Computed values

isolated W(ads) on biaxially strained Al(111) (ε = −1.5%, compressive); r²SCAN+rVV10 (remark: not checked against measurements; the adatom is metastable, as it's lower once it enters or rearranges the surface); E_a for hopping along the fast-diffusion direction 0.121 eV; E_a (exchange mechanism, adatom with surface atom) 0.551 eV